We ran r²SCAN on Ca2SnN (Cmcm) and found that its electric field gradient V_zz at Sn is -9.75 ×10²¹ V/m², its asymmetry parameter η of the Sn EFG tensor is 0.62, its electric field gradient V_zz at N is -0.98 ×10²¹ V/m², its asymmetry parameter η of the N EFG tensor is 0.07, its N quadrupolar coupling constant C_Q (absolute value) is 0.486 MHz and its highest zero-field quadrupole resonance frequency of the N nuclei is 0.373 MHz.
We ran r²SCAN on Au2 Ga1 In1 Sr1 (I-4m2) and found that its electric field gradient V_zz at Sr is 4.75 ×10²¹ V/m², its asymmetry parameter η of the Sr EFG tensor is 0.00, its Sr quadrupolar coupling constant C_Q (absolute value) is 35.0 MHz, its highest zero-field quadrupole resonance frequency of the Sr nuclei is 5.84 MHz, its electric field gradient V_zz at In is -5.58 ×10²¹ V/m² and its asymmetry parameter η of the In EFG tensor is 0.00.
We ran r²SCAN on Ag1 Ba3 Pd1 (Cmcm) and found that its ε″ (interband, 3 eV) is 5.8 and its ε″ (interband, 5 eV) is 2.4.
When Ba1 Ge4 In2 Ir4 (I-42m) is calculated with r2SCAN shifted to the HSE06 gap, the calculated blueshift of the absorption onset from the bandgap is 0.33 eV, the absorption threshold for vertical transitions at α = 10 μm⁻¹ is 1.23 eV, the α_dir(589 nm) is 23 per μm and the ideal solar cell efficiency for a 0.5 μm thick absorber with direct absorption only is 14.7 %.
When Ag2 Cu3 F10 (C2/m) is calculated with r²SCAN, the magnetization M is 0.13 μ_B/atom.
We ran r²SCAN on Y4Sc3 (I4/mmm) and found that its magnetization M is 0.09 μ_B/atom.
When Mo1 O6 Sr1 V1 (P1) is calculated with r2SCAN+U, the modulus of rigidity (G) is 42.3 GPa, the Young's modulus of elasticity is 111 GPa, the Poisson ratio (ν) is 0.31, the crystal density is 4.49 g/cm^3, the bulk modulus is 88.3 GPa and the elastic anisotropy (universal index) is 1.4.
When Cu2 In3 Ti3 (P-62m) is calculated with r²SCAN, the modulus of rigidity (G) is 64.9 GPa, the Young's modulus of elasticity is 163 GPa, the Poisson ratio (ν) is 0.26, the crystal density is 7.41 g/cm^3, the bulk modulus is 111 GPa and the elastic anisotropy (universal index) is 0.33.
When Hf3Al (P63/mmc) is calculated with r²SCAN, the Re ε_r at 633 nm wavelength is 0.53 and the imaginary part of the dielectric function at 633 nm is 18.
When Ag1 Mg4 Sc5 (P4/mmm) is calculated with r²SCAN, the nearest-neighbour Sc–Ag distance is 2.98 angstrom and the nearest-neighbour Sc–Mg distance is 3.09 angstrom.
When RuPdAs (F-43m) is calculated with r²SCAN, the As 4p electron count per atom (filled states) is 3.4 and the DOS-weighted average of E − E_F over occupied As 4p states is -5.22 eV.
When C18H8N5S2 (P2_1/m) is calculated with r2SCAN+rVV10, the transport spin polarization is 17 %.
When Ta6PdAu (Pm-3) is calculated with r²SCAN, the bare Drude plasma energy is 3.82 eV, the energy of the lowest plasmon mode is 18.26 eV, the −Re(ε)/Im(ε) at a wavelength of 633 nm is 0.07, the solar absorptance α_s (opaque) is 35 %, the visible transmittance T_vis at a film thickness of 10 nm is 13 % and the average interband ε₂ between 800 and 2500 nm is 58.
When Ca2Ni2Ga (C2/c) is calculated with r²SCAN, the C46 is 3.4 GPa.
When Ca1 O9 V4 (P4/n) is calculated with r2SCAN+U, the conduction-band effective mass is 13.00 m_e.
We ran r²SCAN on V2RhPt5 (Amm2) and found that its average Bader charge of V is 1.41 e, its average Bader charge of Rh is -0.17 e and its average Bader charge of Pt is -0.53 e.
We ran r²SCAN on Cu2 Sr1 (P6/mmm) and found that its Re ε_r at 633 nm wavelength is -5.0 and its imaginary part of the dielectric function at 633 nm is 10.
We ran r²SCAN on Ag3 La1 (P6_3/mmc) and found that its Re ε_r at 633 nm wavelength is -12 and its imaginary part of the dielectric function at 633 nm is 11.
We ran HSE on Al1 La2 O6 V1 (P2_1/c) and found that its calculated minimum direct energy gap is 2.77 eV.
We ran r²SCAN on LaNiCuGa2 (P4/nmm) and found that its average Bader volume of La is 21.4 Å^3, its average Bader volume of Ni is 16.8 Å^3, its average Bader volume of Cu is 16.2 Å^3 and its average Bader volume of Ga is 17.4 Å^3.
When Ba2SrMoO6 (Fm-3m) is calculated with r²SCAN, the highest zero-field quadrupole resonance frequency of the O nuclei is 0.240 MHz.
When Co2 La6 Zn1 (Immm) is calculated with r²SCAN, the average Bader charge of La is 0.72 e, the average Bader charge of Co is -1.46 e and the average Bader charge of Zn is -1.42 e.
We ran r²SCAN on Ca2 Ge2 Pt3 (C2/m) and found that its plasma energy is 3.60 eV, its RMS Fermi velocity is 5.12 ×10⁵ m/s, its ρ_0λ product is 21.3 ×10⁻¹⁶ Ω m², its minimum plasma energy ħω_p is 2.02 eV, its ħω_p (max) is 4.65 eV and its ρλ product along the best axis is 13.1 ×10⁻¹⁶ Ω m².
When O6 Pu1 Ra2 Sn1 (Fm-3m) is calculated with r2SCAN+U, the magnetization M is 0.40 μ_B/atom.